{"formula": "amorphous In-Ga-Zn-O (In:Ga:Zn = 5:1:3)", "case": "Zn atom (bonded to 4 O; to 5 O without the defect; 2.54 Å from the defect) at an O vacancy holding two H (charge 0; as two H on metals; the missing O was bonded to 3 In and 1 Zn; nearest metals In at 2.0 Å, In at 2.5 Å, Zn at 2.5 Å, In at 2.7 Å and In at 2.8 Å)", "xc": "HSE06 on r2SCAN geometries", "remark": "such values missed their lab check; a learned potential made the glass; includes a lasting rearrangement of the glass", "⁶⁷Zn C_Q [MHz]": 42.2}
{"formula": "homogeneous gas reaction in which Co(CH2CHCH2)(CO)3 and BH3 swap ligands to yield CoH(CO)3 and BH2CH2CHCH2", "xc": "transition-state theory with Eckart tunneling on PBE0-D3(BJ)//ωB97X-D3(BJ)", "remark": "not checked against measurements", "log10(k∞/cm³ molecule⁻¹ s⁻¹) at 100 °C": -19.9, "log10(k∞/cm³ molecule⁻¹ s⁻¹) at 200 °C": -18.5, "log10(k∞/cm³ molecule⁻¹ s⁻¹) at 300 °C": -17.6, "log10(k∞/cm³ molecule⁻¹ s⁻¹) at 400 °C": -16.9}
{"formula": "polar orthorhombic (Pca21) Hf0.5Zr0.5O2 with Mg on 3.12% of the cation sites and compensating vacancies on 1.56% of the O sites", "case": "(001) film at -2% biaxial strain, one quasi-random Zr16Hf15MgO63 cell, single domain, axis 1 the long one and 3 along the polarization as counted from fluorite", "xc": "DFT-PBEsol", "remark": "not checked against measurements", "piezoelectric coefficient e31 [C/m2]": -0.52, "piezoelectric coefficient e32 [C/m2]": -1.58, "piezoelectric coefficient e15 [C/m2]": 0.00, "piezoelectric coefficient e24 [C/m2]": 0.87}
{"formula": "SbMe3 adsorbed on α-cristobalite SiO2(101) with 4.9 single silanols per nm²", "case": "coverage 0.61 per nm², intact", "xc": "r2SCAN+rVV10", "net Bader charge of the adsorbate [e]": 0.08, "VL shift upon adsorption [eV]": -0.30}
{"formula": "SnO2 (P42/mnm) doped on the Sn site at an atomic ratio Nb/(Nb + Sn) = 3.12% (8.6×10²⁰ cm⁻³)", "case": "periodic array of neutral dopants, at the undoped r2SCAN lattice, no spin-orbit coupling", "xc": "DFT (r2SCAN)", "remark": "not checked against measurements; its carriers are neither clearly free nor bound", "VBM shift upon doping, with host-core alignment [eV]": -0.020, "Bloch character retained by the valence band edge [%]": 99, "niobium character of the valence band edge [%]": 0.0, "VBM spin splitting (minority − majority) [eV]": -0.001, "energy shift of the bottom of the conduction band on doping, with the cores of the host atoms lined up [eV]": 0.096, "Bloch spectral weight of the CB edge [%]": 96}
{"formula": "a free-standing (0001) film of 7 cation layers cut from wurtzite (P63mc) AlN", "case": "bare", "xc": "r2SCAN+rVV10", "remark": "not checked against measurements; it may have no barrier to the lower form; only metastable", "ratio of mid-film to bulk polar displacement along the bulk polar direction [%]": 86, "in-plane polar displacement of cations relative to anions at the film centre (magnitude) [Å]": 0.000, "polar displacement of cations relative to anions at the film center, toward the positive surface [Å]": 0.508}
{"formula": "amorphous InGaZnO4 of low density (5.53 g/cm³)", "case": "O atom (neighbours Ga at 1.90 Å (which has 4 O), Zn at 2.03 Å (4 O), Zn at 2.05 Å (4 O), Zn at 2.08 Å (4 O)), defect-free, quenched sample 3, 1 eV broadening, energy scale calibrated to ZnO's measured peak", "xc": "r2SCAN with a full core hole", "remark": "such values missed their lab check; a learned potential made the glass", "O K-edge onset energy (σ = 0.25 Mb) [eV]": 532.40, "centre of gravity of the oxygen K-edge X-ray absorption spectrum over 528–548 eV [eV]": 538.58, "oxygen K-edge absorption peak energy (1st of 2 peaks) [eV]": 533.8, "E_peak (O K-edge XAS, 2nd of 2 peaks) [eV]": 539.5}
{"formula": "dissociation of adsorbed CH3NCHC(CH2)OH into adsorbed CH3NCHC(CH2)O and an adsorbed H atom on Ni-terminated δ-Ni2Si(100) (axes b < a < c)", "xc": "rev-vdW-DF2", "remark": "this method missed its lab check", "transition-state energy relative to the adsorbed reactant [eV]": 0.83, "ETS relative to the gas-phase reactant [eV]": -1.23}
{"formula": "the reaction NCCN* → 2 CN* on Ru(0001)", "xc": "r2SCAN+rVV10//rev-vdW-DF2", "remark": "the same calculation in rev-vdW-DF2 missed its lab check", "transition-state energy relative to the adsorbed reactant [eV]": 0.31}
{"formula": "fluorinated (-111) face of monoclinic-phase HfO2 carrying 18.3 fluorine atoms per square nanometer", "case": "N atom (bonded to 2 C and Hf, and to Hf of the surface; N-C 1.47 to 1.48 Å, N-Hf 2.30 Å, N-surface Hf 2.45 Å) of intact adsorbed Hf(NMe2)4, coverage 0.76 per nm²", "xc": "PBEsol ΔSCF on r2SCAN+rVV10 geometries", "remark": "its lab check passed, but had no case like this; the surface is metastable, as it has a lower form; a bond of the surface opens", "N 1s BE (vs. E_vac of the adsorbate-free surface, one-point calibration to experiment) [eV]": 404.95}
{"formula": "thermal ALD of IrSi on Si-terminated IrSi(011) (axes b < a < c) from Ir(EtCp)(cod), then SiH3N(CH3)2", "case": "doses: 10 Pa for 2 s then 100 Pa for 10 s, with 5 s purges, cod: 1,5-cyclooctadiene", "xc": "a mean-field microkinetic model on RPBE//rev-vdW-DF2 (worse than guessing on published processes)", "remark": "this model missed its lab check; growth from the precursor alone may be false; the model has no sink for the precursor's carbon, so any that stays limits growth; no growth of IrSi; that may be false, as this functional puts deposition too far uphill; not yet steady", "net areal density of Ir atoms added per cycle at 100 °C [atoms/nm²]": 0.00, "net areal density of Si atoms added per cycle at 100 °C [atoms/nm²]": 0.00}
{"formula": "Nb3B4", "sg": "Immm", "xc": "rev-vdW-DF2", "ω_max (no LO–TO splitting) [cm⁻¹]": 741, "zero-point vibrational energy (ZPVE) [eV atom⁻¹]": 0.079, "S_vib at 298 K per mole of formula units [J/(mol K)]": 101.4}
{"formula": "OH-terminated amorphous TiO2 (4.1 OH nm⁻²)", "case": "reaction [C4H12NSi]* + Ru(tmm)(CO)3 → [C4H12NSi]Ru(tmm)(CO)2* + CO (Ru(tmm)(CO)3 = tricarbonyl(trimethylenemethane)ruthenium) at a full inhibitor layer of bis(dimethylamino)dimethylsilane (bound by SiMe2(NMe2)2 + H* → SiC4H12N* + C2H7N; 2.0 per nm²), less one molecule per cell,, 1.46 nm² cell, gas at 10 Pa", "xc": "transition-state theory on HSE06-D3(BJ)//r2SCAN+rVV10", "remark": "not checked against measurements; an unconfirmed saddle; one patch of a glass that a learned potential made; with estimated vibrations", "log10(net TOF / s⁻¹) at 150 °C, without competing reactions": -18.0, "log10(net TOF / s⁻¹) at 250 °C, without competing reactions": -14.7, "log10(net TOF / s⁻¹) at 350 °C, without competing reactions": -12.5}
{"formula": "fluorite-type cobalt disilicide", "sg": "Fm-3m, cubic", "case": "Cr_Co", "xc": "DFT-PBEsol", "remark": "not checked against measurements", "strain sensitivity of the defect formation energy under [100] uniaxial tensile stress, signed maximum over orientations [meV/%]": 52}
{"formula": "(0001)-oriented LaF3 surface", "case": "reaction La* + F* + SiBr4(g) → LaBr* + SiFBr3(g) at a top La atom (originally bonded to 9 F), 1.33 nm² cell", "xc": "rev-vdW-DF2//r2SCAN+rVV10", "remark": "not checked against measurements", "ΔE_uptake of the ligand [eV]": -0.62}
{"formula": "TiN(001)/a-ZrO2/TiN(001) (+5.2 O/nm²)", "case": "O atom (bonded to 2 Zr at 1.91 to 2.00 Å with an angle of 160°; 4.3 Å into the amorphous ZrO2 from the electrode's outer plane) in a stack", "xc": "PBEsol ΔSCF on r2SCAN geometries", "remark": "atoms' shifts narrowly missed their lab check; one small model of the interface; the shift's zero is unsure by a few tenths of an eV", "O 1s binding energy shift relative to the average in amorphous ZrO2 at 3 to 5.5 Å from the metal [eV]": -0.52, "O 1s core-level shift in the initial-state approximation with respect to the mean line in the amorphous ZrO2 between 3 and 5.5 Å from the metal [eV]": -0.57, "screening contribution to the O 1s binding energy shift relative to the average at 3–5.5 Å from the metal in amorphous ZrO2 [eV]": 0.05}
{"formula": "one Ar atom on free-standing monolayer h-BN with a six-atom hole (one ring) whose 6 rim atoms each carry one H", "xc": "transition-state theory on r2SCAN+rVV10", "remark": "not checked against measurements; rough, by a factor of ten or more; no tunnelling", "log10 k (through-sheet barrier-crossing rate k in s⁻¹ per opening, from gas at 1 bar, 25 °C)": -22.1, "log10 of the pre-exponential factor in s⁻¹ for permeation per pore from the gas at 1 bar and 25 °C": 5.8, "log10 k (through-sheet barrier-crossing rate k in s⁻¹ per opening, from gas at 1 bar, 400 °C)": -6.4, "log10 of the pre-exponential factor in s⁻¹ for permeation per pore from the gas at 1 bar and 400 °C": 6.0}
{"formula": "gallium monoarsenide", "case": "B_As, charge -2, no free-carrier scattering, 1e20 defects/cm³", "xc": "PBEsol (partly with r2SCAN force constants) + T-matrix and Boltzmann transport", "remark": "the same calculation in r2SCAN missed its lab check on dopants that give free carriers; the defect's scattering is probably a little low", "lattice thermal conductivity at 300 K with defect scattering from force-constant changes only [W/(m·K)]": 30.0}
{"formula": "thermal-mode ALD Ir on Ir(111) (precursor: IrF6, co-reactant: Si2H6)", "case": "doses: 10 Pa for 2 s then 100 Pa for 10 s, with 5 s purges", "xc": "a mean-field microkinetic model on rev-vdW-DF2 (worse than guessing on published processes)", "remark": "this model missed its lab check; some by-products' volatility is assumed; saturation is unsure, as dense layers rebuild the surface; self-limited growth", "net areal density of Ir atoms added per cycle at 400 °C [atoms/nm²]": 0.87}
{"formula": "a-Al2O3/a-SiO2 stack", "case": "O atom (bonded to 2 Si at 1.55 to 1.68 Å with an angle of 146°; 2.4 Å from the defect's centre; 6.4 Å into the amorphous SiO2 from the interface) at an O vacancy (charge +2; 5.9 Å into the amorphous SiO2 from the interface) in a stack", "xc": "r2SCAN ΔSCF on HSE06 geometries", "remark": "atoms' shifts narrowly missed their lab check; one small model of the interface; a final state kept from drawing electrons into an empty level", "O 1s core-level shift relative to the same atom in the defect-free structure [eV]": 3.27}
{"formula": "CaAu2Ge2", "sg": "I4/mmm, tetragonal", "case": "r2SCAN structure", "xc": "PBEsol + Boltzmann transport with a constant mean free path", "remark": "the same calculation in r2SCAN missed its lab check", "ordinary low-field Hall coefficient RH for B ∥ a at 295 K (negative for electrons) [×10⁻¹⁰ m³/C]": 1.78, "ordinary weak-field Hall coefficient at 295 K with the field along the c axis (negative for electron-like carriers) [×10⁻¹⁰ m³/C]": -0.760, "directional mean of the ordinary Hall coefficient for ωcτ ≪ 1 at 295 K (RH < 0 for electrons) [×10⁻¹⁰ m³/C]": 0.934}
{"formula": "aqueous-phase reaction between HF2⁻ and SiH3–OSiH3 (hydrogen silsesquioxane cluster model) that breaks the Si–O bond", "case": "3 further explicit waters, etchant at 1 mol/L, associative path", "xc": "PBE0-D3(BJ)/SMD//B3LYP-D4", "remark": "this method missed its lab check; the change with temperature is unreliable", "decadic logarithm of the Eyring–Polanyi rate per bond in s⁻¹ at 80 °C with etchant at 1 mol dm⁻³": 1.9}
{"formula": "O_i in a-In-Ga-Zn-O (In:Ga:Zn = 2:1:3)", "case": "at a site where it rests at charge 0 as a peroxide ion, with O bonded to Zn at 1.90 Å, Zn at 2.05 Å, and O bonded to Zn at 2.08 Å, Zn at 2.12 Å, In at 2.14 Å", "xc": "DD-PBE0", "remark": "a learned potential made the glass; not checked against measurements, and a related check on crystals missed; a single hole may be bound too weakly; one site in one model", "transition level ε(0/1−) measured down from the CBM [eV]": 1.17, "transition level ε(1−/2−) measured down from the CBM [eV]": 1.48, "transition level ε(0/1−) measured from the VBM [eV]": 1.89, "transition level ε(1−/2−) measured from the VBM [eV]": 1.58}
{"formula": "gas-phase dissociative ionization e⁻ + Mo(allyl)(CO)2 → Mo(CO)2⁺ + allyl + 2 e⁻", "xc": "B2GP-PLYP-D3(BJ)//ωB97X-D3(BJ)", "remark": "not checked against measurements; a ground state's spin is unsure", "thermochemical threshold at 0 K [eV]": 10.25}
{"formula": "gas-phase ligand exchange Pt(MeCp)(CH3)3 + AlCl3 → Pt(MeCp)(CH3)2Cl + Al(CH3)Cl2", "xc": "ωB97X-D3(BJ)", "ΔrS(298 K, 1 bar) [J/(mol K)]": 10.7, "ΔZPE_rxn [kJ/mol]": -2.3}
{"formula": "Ni substituting for Si at the metastable form of the coincidence interface of Si-terminated NiSi2(111) with O-terminated α-quartz SiO2(0001)", "case": "one antisite atom per 0.88 nm², matched at 7:4 surface cells, rotated by 19.1°, SiO2 strained by 2.4% and 2.4%", "xc": "RPBE", "remark": "the same calculation in r2SCAN missed its lab check; an idealized interface, with no sites tried inside the SiO2; the partner has distorted; the clean interface may be only metastable; the fracture surfaces are metastable; the conductor would break within itself first; the bare oxygen-rich face may have a lower form", "Rice–Wang cohesion change ΔW_sep per antisite atom on the NiSi2 fracture surface (negative means embrittling, positive means strengthening) [eV]": -1.15}
{"formula": "tetragonal (P42/nmc) Hf0.5Zr0.5O2:Al with Al at a cation-site fraction of 12.5% and compensating V_O at an O-site fraction of 3.12%", "case": "stress-free, one quasi-random Hf14Zr14Al4O62 cell", "xc": "HSE06 on r2SCAN+rVV10 geometries", "remark": "not checked against measurements; the polar phase is strongly distorted; a more distorted form of the stress-free polar phase is lower; the tetragonal cell is distorted, and is tetragonal only on average", "HOMO energy relative to the polar Pca2_1 phase, anion-aligned [eV]": 0.04, "CBM relative to the polar Pca21 phase's CBM, anion-aligned [eV]": 0.56}
{"formula": "Al-doped HfO2/SiO2 on Si(001)", "case": "mean line of the regular O atoms inside the amorphous SiO2 on the channel's upper face in a stack", "xc": "PBEsol on HSE06 geometries", "remark": "one small model of the interface", "1σ site-to-site variation in initial-state ΔBE(O 1s) [eV]": 0.19}
{"formula": "BCl2 adsorbate on the clean (111) surface of copper", "case": "coverage 1.14 per nm², intact", "xc": "vdW-DF2", "shortest bond from adsorbate B to surface Cu [Å]": 2.19}
{"formula": "amorphous In-Ga-Zn oxide (In:Ga:Zn = 4:2:3)", "case": "In atom (neighbours O at 2.01, 2.08 and 2.08 Å; H at 1.83 Å; nearest metal Ga at 3.17 Å; 1.83 Å from the defect) at an O vacancy holding one H (charge -1; as H on metal; the missing O was bonded to 2 In and 2 Zn; nearest metals In at 2.1 Å, Zn at 2.2 Å, Zn at 2.3 Å, In at 2.4 Å and In at 2.8 Å)", "xc": "r2SCAN ΔSCF", "remark": "not checked against measurements; a learned potential made the glass; it may ionize in a larger cell; metals trap two of the electrons, and in HSE06 such forms are almost never as stable as charge +1; without the cell's charged background, about 0.2 eV higher per unit of positive charge", "ΔBE(In 3d) relative to the In mean in the defect-free film [eV]": 0.53}
{"formula": "amorphous In-Ga-Zn-O (In:Ga:Zn = 2:2:1)", "case": "In atom (with a share of the trapped electrons; neighbours O at 2.18, 2.19, 2.22, 2.23 and 2.37 Å; nearest metal In at 2.79 Å; 2.87 Å from the defect) at interstitial H (charge -1; as a hydroxyl; nearest metals Zn at 2.4 Å, Zn at 2.5 Å, In at 2.8 Å, In at 2.9 Å and In at 2.9 Å)", "xc": "DFT (r2SCAN)", "remark": "not checked against measurements; a learned potential made the glass; metals trap two of the electrons, and in HSE06 such forms are almost never as stable as charge +1; includes a lasting rearrangement of the glass; without the cell's charged background, about 0.2 eV higher per unit of positive charge; with the core hole its sign may differ", "initial-state In 1s core-level shift (CLS) from the mean In binding energy in the defect-free film [eV]": 0.02, "initial-state indium 1s core-electron binding energy minus that of the same atom without the defect [eV]": -0.10}
{"formula": "elemental silicon", "case": "Pt_Si-Sn_Si complex, net spin 1 μB at charge +1 and 0 μB at charge 0", "xc": "DD-r2SCAN", "remark": "the spin is unsure", "transition level ε(1+/0) measured from the VBM [eV]": 0.37, "transition level ε(1+/0) measured down from the CBM [eV]": 0.78}